Simulation summary

## Ag$_{2}$InGaS$_{4}$ (001) (I$\bar{4}$2m)
r2SCAN results
VBM depth below vacuum: 5.29 eV

## Y2Cu2Sn (Cmmm)
r2SCAN results
spin polarization of the current (negative for minority spin): 0.00 %
ħω_p (minimum over directions): 3.16 eV
maximum directional plasma frequency ω$_{p}$,max: 5.66 eV
ρλ product: 14.2 10⁻¹⁶ Ω m²
best-axis resistivity scaling figure of merit ρ$_{0}$ × λ: 9.0 10⁻¹⁶ Ω m²
(ρλ)_max (worst axis): 21.5 10⁻¹⁶ Ω m²

## niobium indium carbide MAX phase (P6$_{3}$/mmc)
linear response in PBEsol results
dimensionless e-ph coupling constant: 0.32

## corundum-type Mg$_{4}$Nb$_{2}$O$_{9}$
r2SCAN results
incompressibility: 160 GPa